Calculated properties

The (010) surface plane of Ta₂O₅ (Cmmm, #65) (film 19.5 angstroms in thickness) was studied in DFT-LDA (remark: doubtful: it includes the strain energy of another functional's geometry), where its surface energy γ equals 0.94 J/m2. The (10-10) surface plane of MoB₂ (P6₃/mmc, #194) (film 10.1 angstroms in thickness) was studied in DFT (PBEsol), where its electronic density of states near the Fermi level (within about 0.2 eV) equals 0.304 states/eV per atom. The (110) surface of V2MnCo (P4/mmm) (8.1 Å film) was studied in r2SCAN meta-GGA (remark: doubtful), where its electronic density of states near the Fermi level (within about 0.2 eV) equals 0.902 states/eV per atom, its spin polarisation of the electronic states near the Fermi level equals 3.05 % and its largest on-site spin moment equals 2.326 μ_B. Within DFT (PBE), In₂GaAl₃P₃N₃ (Cm, #8) is found to have an atomic volume of 16.8 Å3/atom. An As_Te[0] center (site 3 of 3) in As₂Te₃ (C2/m, #12) (30-atom supercell, Te-rich conditions) was studied in DFT-LDA (remark: doubtful: it includes the strain energy of another functional's geometry), where its energy of formation equals 0.80 eV. Within r2SCAN+D4, the (11-20) surface plane of GaAl₂As₃ (P3m1, #156) (film 4.0 angstroms in thickness) (remark: doubtful: it includes the strain energy of another functional's geometry) is found to have a surface energy γ of 0.75 J/m2. The (100) surface plane of Hf₃NbN₄ (C2/m, #12) (film 15.5 angstroms in thickness) was studied in DFT (PBE), where its nearest-neighbor distance averaged over all atoms equals 2.184 angstrom, its separation of the film's two opposite outermost atomic planes equals 15.04 angstrom and its shortest interatomic distance equals 1.986 angstrom. Within PET-OMat-S (machine-learned potential), ScSnGeSbSe₅ (P3m1, #156) (remark: doubtful: it includes the strain energy of another functional's geometry) is found to have an energy relative to the composition-weighted average of ScGe₂SbSe₅ and ScSn₂SbSe₅ in their P3m1 forms of 2.140 meV/atom. Hf substituting for Ta (site 2 of 2) in TiTa2NbC4 (P2/m) (12.5% Hf) was studied in DFT (PBE), where its electronic density of states near the Fermi level (within about 0.4 eV) equals 0.324 states/eV per atom. Within DFT (PBEsol), a (10-10) film of TaMoN2 (about 8 Å thick) is found to have an electronic density of states near the Fermi level (within about 0.2 eV) of 0.463 states/eV per atom. HfZrSe₃Te (Pm, #6) was studied in PBE+D3(BJ), where its E_f equals -1.21 eV per atom. Within PET-OMat-S (machine-learned potential), the (11-20) surface plane of Ti₄CrFe₂Ni (R3m, #160) (film 6.3 angstroms in thickness) is found to have a surface energy γ of 2.13 J/m2. Al substituting for Ge (4-fold site) in Ge2SiN4 (R3m) (1 in 8) was studied in DFT (PBEsol), where its a-axis length equals 5.706 angstrom, its c-axis length equals 14.02 angstrom, its average bond length at the dopant site (4 nearest neighbors) equals 1.878 angstrom and its ΔV/V (per-atom volumes) equals 0.280 %. A neutral Zr-on-Co antisite (site 1 of 2) in Zr6Co7Al16 (Fm-3m) (29-atom cell, from the pure elements) was studied in DFT (PBEsol), where its energy of formation equals 4.00 eV. ordered WSe₁.₇₅Te₀.₂₅ (Cm, #8) was studied in vdW-DF-cx, where its theoretical largest spacing between adjacent energy levels near the Fermi level equals 0.875 eV and its theoretical energy separation between the highest filled and lowest empty states equals 0.875 eV. Cs3RbAs4O8 (Pm) was studied in r2SCAN meta-GGA (remark: doubtful), where its hole effective mass (harmonic mean over directions) equals 4.042 m_e. Within PBE+D3(BJ), BiSbSe₃ (R3m, #160) is found to have an E_f of -0.33 eV per atom. Within DFT (PBEsol), zinc blende ZnS (F-43m, #216) is found to have an a-axis length of 5.359 angstrom, a crystallographic density Dx of 4.206 g/cc, a nearest-neighbor distance averaged over all atoms of 2.320 angstrom and a shortest interatomic distance of 2.320 angstrom. When it is measured, a = 5.4 Å (sphalerite) and the density is 4 g/cm³ (sphalerite, 298 K). Within BLYP+D3, a V_S[0] center (site 3 of 3) in CdZn₃S₃Se (Cm, #8) (32-atom supercell, +1.6% in-plane biaxial strain, (001)-oriented in the ordered crystal's frame) is found to have a theoretical largest spacing between adjacent energy levels near the Fermi level of 1.440 eV and a theoretical energy separation between the highest filled and lowest empty states of 1.440 eV. Within DFT-LDA, an As_S center in In₃GaSe₃S (P3m1, #156) (substitution level 1/4) (remark: doubtful) is found to have a total magnetization of the cell of 0.470 μ_B and a largest on-site spin moment of 0.037 μ_B. The (10-10) surface plane of AuCuSb₂ (P-3m1, #164) (film 3.7 angstroms in thickness) was studied in PBEsol+D3 (remark: doubtful), where its electronic density of states near the Fermi level (within about 0.2 eV) equals 0.200 states/eV per atom. The (11-20) surface plane of Mg₂Sn₂As₃ (R3m, #160) (film 4.1 angstroms in thickness) was studied in r2SCAN meta-GGA (remark: doubtful), where its electronic density of states near the Fermi level (within about 0.2 eV) equals 0.166 states/eV per atom. Within DFT-LDA, the (11-20) surface plane of Li₂NbBiO₆ (R-3, #148) (film 7.8 angstroms in thickness) is found to have an electron affinity (EA) of 6.40 eV. Within rev-vdW-DF2, an As_Se center in WMoSe₂Te₂ (P-6m2, #187) (substitution level 1/8) is found to have an a-axis length of 3.422 angstrom, a c-axis length of 13.38 angstrom, an average bond length at the dopant site (3 nearest neighbors) of 2.559 angstrom and a ΔV/V (per-atom volumes) of -1.101 %. Within PBEsol+SOC, a sheet of SnPbSe2 (remark: doubtful: it includes the strain energy of another functional's geometry) is found to have an E_f of -0.36 eV per atom. Within DFT (PBE), a Ni_Ti center in orthorhombic BaTiO₃ (Ni doping level: 16.7%) is found to have a theoretical largest spacing between adjacent energy levels near the Fermi level of 1.396 eV and a theoretical energy separation between the highest filled and lowest empty states of 0.577 eV. In experiments on BaTiO3 (P4mm), the band gap is 3.1 eV (undoped, approximate). Within vdW-DF, the (0001) surface plane of ilmenite-type LiNbO₃ (film 13.9 angstroms in thickness) is found to have an electron affinity (EA) of 2.78 eV. In the lab, LiNbO3 (R3c) shows an electron affinity of 1.5 eV. Within PBE+D3(BJ), In₃Al₆CN₈ (P1, #1) (long dopant–dopant distance) is found to have a theoretical largest spacing between adjacent energy levels near the Fermi level of 1.141 eV and a theoretical energy separation between the highest filled and lowest empty states of 0.032 eV. A Te_Mo[0] center (next to 3 S and 3 Se) in Mo₂SSe₂Te (P3m1, #156) (simulation box of 24 atoms) was studied in r2SCANh, where its theoretical largest spacing between adjacent energy levels near the Fermi level equals 0.510 eV and its theoretical energy separation between the highest filled and lowest empty states equals 0.390 eV. The (11-20) surface plane of TaPbS₂ (P6₃/mmc, #194) (film 4.9 angstroms in thickness) was studied in DFT (PBE) (remark: doubtful), where its electronic density of states near the Fermi level (within about 0.2 eV) equals 0.363 states/eV per atom. Within DFT (PBEsol), an O_C center in TiMoC (P3m1, #156) (O doping level: 11.1%) is found to have an electronic density of states near the Fermi level (within about 0.4 eV) of 0.542 states/eV per atom. Within DFT (PBE), a Rb_Cs center in CsKAgGaF₆ (F-43m, #216) (substitution level 1/4) is found to have a ΔE_sub of -0.08 eV.